Computed values

At the LAK level, PtPdLa₄N₄ [Cmmm] (remark: doubtful: it includes the strain energy of another functional's geometry) shows an excess enthalpy over a mechanical mixture of I4/mmm La₂PtN₂ and I4/mmm La₂PdN₂ of -1.549 meV atom⁻¹.